Calculated properties

[r2SCAN] orthorhombic Ga5Sb3Se3 (Pmm2): average volume per atom = 28.1 Å3/atom
[PET-OMAD-S (machine-learned potential)] monoclinic MoWLa2C3 (Cm): average volume per atom = 16.2 Å3/atom
[PBEsol] orthorhombic Bi4Mg2EuSr (Cmcm): average volume per atom = 29.8 Å3/atom
[PBEsol] tetragonal Pd2LaMg2 (I4/mmm): average volume per atom = 20.9 Å3/atom
[PET-OMAD-S (machine-learned potential)] triclinic Bi2HgSn2 (P-1) (remark: doubtful: it relaxed to a cell whose proportions differ from the given one's by over 8%): average volume per atom = 28.1 Å3/atom
[MACE-MPA-0 (machine-learned potential)] SrEu3Mg4Bi8 (Amm2): average volume per atom = 31.5 Å3/atom
[MACE-MPA-0 (machine-learned potential)] monoclinic Ti2GeO6 (C2/c): average volume per atom = 20.1 Å3/atom
[HSE06] orthorhombic Ga4InAlRb4 (Imm2): average volume per atom = 31.8 Å3/atom
[r2SCAN+D3(BJ)-ATM] La8As5S3 (R-3m): average volume per atom = 27.9 Å3/atom
[PBEsol] tetragonal YLa4Mg5 (P4/mmm): average volume per atom = 29.2 Å3/atom
[r2SCAN] hexagonal GaPtZr (P-62m): average volume per atom = 17.6 Å3/atom
[r2SCAN] tetragonal PbHgTe2 (P4/mmm): average volume per atom = 31.8 Å3/atom